Calculated properties

At the DFT-PBEsol level, the (001) surface of BaNi3Ga2 (space group P-1) (13.9 Å film) shows a surface energy of 0.81 J/m2.
At the mBEEF level, Sn2AgPd (space group P-3m1, no. 164) shows a density of states within about 0.2 eV of the Fermi level of 0.341 states/eV per atom and a mean Fermi velocity of 10.08 10⁵ m/s.
According to DFT-PBEsol, a (001) slab of AlGaSc (about 8 Å thick (on the ordered crystal's own axes), with Ge for the outermost Ga) has a calculated band gap of 0.00 eV.
According to DFT-HSE06, Cd2Zn3SSe4 (space group C2) has a lattice constant a of 12.99 Å, a lattice constant b of 5.833 Å, a lattice constant c of 9.153 Å, a density of 5.184 g/cm³, a mean distance to the nearest neighbour of 2.454 Å and a β of the conventional cell of 134.7 °.
At the DFT-HSE06 level, a neutral Se vacancy in Zn2SnSe4 (space group P-42m) (28-atom cell, from the pure elements) (remark: doubtful: it includes the strain energy of another functional's geometry) shows a formation energy of 1.74 eV.
According to MACE-MPA-0 (machine-learned potential), a (10-10)-oriented surface of TiSc2B6 (space group P6/mmm, no. 191) (18.5 Å film) has a surface energy of 2.70 J/m2.
At the MVS level, Sc5S7 (space group C2/m, no. 12) shows a density of states within about 0.4 eV of the Fermi level of 0.237 states/eV per atom.
At the r2SCAN+D3(BJ) level, a neutral Hf vacancy (next to 6 Te) in Hf2TaSe3Te3 (space group P3m1) (36-atom cell, from the pure elements) shows a formation energy of 4.55 eV.
According to DFT-r2SCAN, LaIrAuAl5 (space group Imm2) has a volume of 18.9 Å³/atom.
At the HISS level, a sheet of Ta7Se12 (space group C2/m) (2 layers) shows a calculated band gap of 0.00 eV.
At the DFT-PBEsol level, Li_Sn in Sn6SiO8 (space group I-4m2, no. 119) (1 in 12) shows a calculated gap between filled and empty levels of 0.000 eV.
According to rVV10, VNbMo2Se8 (space group Pmm2, no. 25) has a density of states within about 0.4 eV of the Fermi level of 0.585 states/eV per atom, a spin polarisation near the Fermi level of -7.15 %, a shear modulus (Hill average) of 24.62 GPa, a Young's modulus (Hill average) of 62.86 GPa, a highest zone-centre vibration of the computed cell of 312.3 cm⁻¹ and a largest spin moment on one atom of 0.534 μB.
At the DFT-r2SCAN level, InFe3Ir4O14 (space group R-3m) (remark: not the ground state; doubtful) shows a volume of 10.7 Å³/atom.
According to SevenNet-l3i5 (machine-learned potential), NiAuSn2 (space group Pmmn) has a lowest optical phonon at the zone centre (negative if imaginary) of 23.02 cm⁻¹.
At the DFT-HSE06 level, Cr_Nb (site 2 of 2) in Nb2C (space group Pnma, no. 62) (1 in 16) shows a density of states within about 0.4 eV of the Fermi level of 0.254 states/eV per atom.
According to PBEsol+DMFT, Heusler AlCo2Nb (space group Fm-3m, no. 225) has a largest lasting moment of a d shell in the paramagnet of 0.571 μB and a largest instantaneous moment of a d shell of 1.708 μB.
According to DFT-r2SCAN, a (10-10)-oriented surface of Zr2Si (space group P-62m, no. 189) (6.3 Å film) has a density of states within about 0.2 eV of the Fermi level of 1.427 states/eV per atom.
At the r2SCAN+rVV10 level, a (010)-oriented surface of MnP-type NiGe (5.1 Å film) shows a work function of 4.61 eV.
According to DFT-r2SCAN, V_Ag× in AgAuHf (space group I4mm, no. 107) (27-atom cell) has a density of states within about 0.4 eV of the Fermi level of 0.478 states/eV per atom.
According to DFT-HSE06, a (001)-oriented surface of rock-salt YS (space group Fm-3m, no. 225) (16.4 Å film) has a density of states within about 0.2 eV of the Fermi level of 0.334 states/eV per atom.
At the EAM (force field) level, a (10-11)-oriented surface of Cu8Ag (space group R-3, no. 148) (7.6 Å film) shows a surface energy of 1.50 J/m2.
At the DFT-r2SCAN level, a neutral Pd-on-Ga antisite in Nb6PdGa (space group Pm-3) (32-atom cell) shows a mean outward shift of the defect site's first shell of neighbours of 0.041 Å and a largest shift of a host atom of 0.060 Å.
According to r2SCAN+rVV10, a (10-10)-oriented surface of Zn3Ni2PtZr3 (space group P-62m, no. 189) (6.0 Å film) has a surface energy of 2.46 J/m2.
According to SCAN+rVV10, a neutral Ca-on-Pt antisite (4-fold site) in Ca2RhPt3Si4 (space group P-4m2) (40-atom cell, from the pure elements) (remark: doubtful: it includes the strain energy of another functional's geometry) has a formation energy of 3.73 eV.